Computed values

TiNiPt2Ga2 (space group Amm2) by HSE06 (remark: doubtful: it includes the strain energy of another functional's geometry) -> E$_f$ -0.66 eV/atom
hexagonal TaIr$_3$ (space group P6$_3$/mmc, hexagonal) by PET-OMat-S (machine-learned potential) -> E$_f$ -0.68 eV/atom
tetragonal ZrNiAuSi$_2$ (space group I$\bar{4}$m2, tetragonal) by PBEsol -> E$_f$ -0.61 eV/atom
trigonal NbMoRu$_2$Co$_2$ (space group P$\bar{3}$m1, trigonal), (2+2) SL by MACE-MPA-0 (machine-learned potential) -> E$_f$ -0.10 eV/atom
Ti4SnSb (space group P-6m2), 1 + 1 superlattice by r2SCAN-L (remark: doubtful: it includes the strain energy of another functional's geometry) -> E$_f$ -0.33 eV/atom
trigonal InCu$_5$ (space group P$\bar{3}$m1, trigonal) by MACE-MPA-0 (machine-learned potential) -> E$_f$ 0.22 eV/atom
hexagonal YLu (space group P$\bar{6}$m2, hexagonal), (1+1) SL by PBEsol -> E$_f$ 0.01 eV/atom
VSb (space group P6/mmm) by r2SCAN -> E$_f$ -0.15 eV/atom
orthorhombic Fe$_2$CoNi$_2$Ir$_7$ (space group Cmm2, orthorhombic), (2+2) SL by MACE-MPA-0 (machine-learned potential) -> E$_f$ 0.00 eV/atom
hexagonal AlB$_2$ (aluminum diboride) (space group P6/mmm, hexagonal) by PBEsol+SOC -> E$_f$ -0.07 eV/atom; vs measured: formation enthalpy = -67 kJ/mol (hexagonal)
triclinic ScGaNb$_2$O$_8$ (space group P$\bar{1}$, triclinic), (2+2) SL by PBEsol -> E$_f$ -2.81 eV/atom
PbHfO3 (space group Amm2) by LDA (remark: doubtful: it includes the strain energy of another functional's geometry) -> E$_f$ -2.88 eV/atom
Na2SiO3 (space group Cmc21) by PBEsol+D3 (remark: doubtful: it includes the strain energy of another functional's geometry) -> E$_f$ -2.40 eV/atom; vs measured: formation enthalpy = -1520 kJ/mol (298 K)
cubic Co$_8$N (space group Fm$\bar{3}$m, cubic) by HSE06 (remark: doubtful: it includes the strain energy of another functional's geometry) -> E$_f$ 0.05 eV/atom
Nb4C3 (space group R-3m) by PET-OMAD-S (machine-learned potential) -> E$_f$ -0.62 eV/atom
LaAuAlGa2 (space group Imm2) by SCAN+rVV10 (remark: doubtful: it includes the strain energy of another functional's geometry) -> E$_f$ -0.88 eV/atom
rhombohedral Nb$_3$Ta$_2$Mo$_2$ (space group R$\bar{3}$m, rhombohedral) by r2SCAN+D3(BJ) -> E$_f$ -0.11 eV/atom
hexagonal Cu$_3$Sn (space group P6$_3$/mmc, hexagonal) by PBEsol -> E$_f$ -0.03 eV/atom; vs measured: Cu3Sn (phase not stated): formation enthalpy = -8 kcal/mol
monoclinic TaTiCo$_2$Pt$_2$Al$_2$ (space group P2/m, monoclinic), (2+2) SL by PBEsol -> E$_f$ -0.56 eV/atom
monoclinic Mg$_4$Ag$_6$InHg (space group P2/m, monoclinic), (1+1) SL by PBEsol -> E$_f$ -0.20 eV/atom
orthorhombic MnFe (space group Cmcm, orthorhombic) by PBEsol -> E$_f$ 0.00 eV/atom
monoclinic CdHgMg$_4$S$_2$Te$_3$Se (space group Cm, monoclinic), (1+1) SL by r2SCAN -> E$_f$ -1.00 eV/atom
Hf2Nb2C2SeS (space group P-6m2), 1 + 1 superlattice by r2SCAN+rVV10 (remark: doubtful: it includes the strain energy of another functional's geometry) -> E$_f$ -1.21 eV/atom
tetragonal NiHgGa (space group P4$_2$/mmc, tetragonal) by PBEsol -> E$_f$ -0.10 eV/atom
trigonal CoIr$_2$Si$_2$ (space group P$\bar{3}$m1, trigonal) by HSE06 -> E$_f$ -0.64 eV/atom
orthorhombic VPdAu (space group Pmmn, orthorhombic), (2+2) SL by LDA (remark: doubtful: it includes the strain energy of another functional's geometry) -> E$_f$ -0.18 eV/atom
Ba2Ca2Mg3Cd (space group Cmm2), 2 + 2 superlattice by HSE06 -> E$_f$ -0.10 eV/atom
cubic LuLa$_3$O (space group Pm$\bar{3}$m, cubic) by PBEsol -> E$_f$ -1.18 eV/atom
orthorhombic Ni$_2$Pd$_2$Au (space group Pmmm, orthorhombic), (1+1) SL by MACE-MPA-0 (machine-learned potential) -> E$_f$ 0.05 eV/atom
orthorhombic ZnHg$_2$TeSe$_2$ (space group Cmc2$_1$, orthorhombic) by r2SCAN -> E$_f$ -0.38 eV/atom
trigonal Rh$_2$AlGa (space group P$\bar{3}$m1, trigonal), (3+3) SL by r2SCAN -> E$_f$ -0.95 eV/atom
TlCuO2 (space group P63/mmc) by PBEsol -> E$_f$ -0.61 eV/atom